First-principles data

RbHSO3 (R3m) by r²SCAN -> volume per atom 15.2 Å3/atom
HfTcSb (I4/mmm) by r²SCAN -> D_calc 10.85 g cm⁻³, energy relative to competing phases -28 meV atom⁻¹, energy of cohesion 5.53 eV/atom, density of states at the Fermi energy 0.50 per eV per atom
KCo₂In₉ (P6/mmm) by r²SCAN -> E_form -0.11 eV/atom
Ti₂BN (Cmcm) by GGA-PBEsol -> thermal pressure coefficient at room temperature (PBEsol) 4.13 MPa/K
ABW-type RbAlSiO₄ by r²SCAN -> maximum thickness-mode coupling k_t² for longitudinal bulk acoustic waves 1.6 %, piezoelectric charge coefficient d33 along the direction of its maximum 4.6 pC/N, maximum longitudinal piezoelectric stress coefficient 0.35 C/m2, largest thin-film transverse piezoelectric coefficient e31,f 0.39 C/m2, maximum longitudinal piezoelectric voltage coefficient 74.9 mV m/N, largest ratio of the squared effective piezoelectric coefficient e31,f to the absolute permittivity 2.6 GPa
BiSc(BO₃)₂ (R3̄) by r²SCAN -> magnetic moment per atom 0.00 μ_B/atom
AgZnIn₄ (I422) by r²SCAN -> magnetic moment per atom 0.00 μ_B/atom
Y₇Ir₂Se₂ (Imm2) by r2SCAN+rVV10 -> magnetic moment per atom 0.00 μ_B/atom
KAl(CN₂)₂ (I4̄2d) by r²SCAN -> ω_max(Γ) without LO-TO splitting 2161 cm-1, Raman shift of the strongest line from 120 to 400 cm⁻¹ 185 cm-1, Raman scattering efficiency of the strongest peak in the 120–400 cm⁻¹ range 56.3 10⁻⁹ per cm and steradian, combined scattering efficiency of all Raman peaks from 120 to 400 cm⁻¹ (longitudinal optical phonons omitted) 147.1 10⁻⁹ per cm and steradian, integrated intensity of the strongest Raman peak between 120 and 400 cm⁻¹ relative to the whole spectrum 17 %
BiCdO₂I (Cmcm) by r2SCAN, of the electrons alone, at long wavelengths -> Δn 0.149, refr. index 2.423
Sb₂Po₂Te (P3̄m1) by r2SCAN+rVV10 -> D_calc 7.60 g cm⁻³, energy of cohesion 2.67 eV/atom, density of states at the Fermi energy 0.004 per eV per atom
Cs₂NaAsBr₆ (Fm3̄m) by a fit to the RPA's screening (on r2SCAN's bands) -> screening wavenumber 1.16 Å⁻¹